1. trigonal ordered In₀.₅Al₀.₅As₀.₅Sb₀.₅(112̄0) slab [P3m1, #156], 10.8 Å thin film: DFT (r2SCAN) IP 5.21 eV
2. rocksalt scandium nitride(001) slab [Fm3̄m, #225], 4.5 Å thin film: DFT (PBE) IP 3.36 eV
3. polar orthorhombic zirconia(100) slab, 10.5 Å thin film: DFT (PBE) IP 7.27 eV
4. monoclinic ordered W₀.₅Mo₀.₅S₂ [Pm, #6], sheet, number of layers: 2: PBE+D3(BJ) (remark: doubtful) IP 5.37 eV